Calculated properties

Crystal  Symmetry  Theory  Result
orthorhombic Li2Mg30Zn8O39  Cmmm  r2SCAN meta-GGA  computed band gap volume deformation potential 2.26 eV; dE_g/dP -14.0 meV per GPa
ZnBeS2  I-42d  r²SCAN+rVV10  computed band gap volume deformation potential 2.41 eV; dE_g/dP -26.9 meV per GPa; computed change in the minimum direct gap per unit volumetric strain 2.41 eV
rhombohedral BiAl(BO3)2  R-3c  r2SCAN meta-GGA  computed band gap volume deformation potential -5.22 eV; dE_g/dP 31.5 meV per GPa; computed change in the minimum direct gap per unit volumetric strain -5.25 eV
rhombohedral Mo2O3 (molybdenum(III) oxide)  R-3c  r²SCAN+U  computed band gap volume deformation potential 2.81 eV; dE_g/dP -14.4 meV per GPa; relative increase in magnetic moments upon 1% volume expansion 0.57 %